HSE06 run on defect chalcopyrite CdGa2S4 (I-4) finished: calculated least direct gap = 3.30 eV [experiment: smallest direct gap = 3.25 eV (thiogallate, 300 K, forbidden transition, optical)]